Calculated properties

| crystal | symmetry | theory | remark | alloy formation enthalpy from the Fm-3m parent compounds CdTe and ZnTe [meV/atom] |
|---|---|---|---|---|
| Zn3CdTe4 | Pm-3m | PBE+D3(BJ) | doubtful: it includes the strain energy of another functional's geometry | 28.53 |